In$_{7}$Ag$_{2}$LaCa$_{2}$ (space group R-3m) was studied in DFT-HSE06, where its density of states within about 0.4 eV of the Fermi level equals 0.335 states/eV per atom.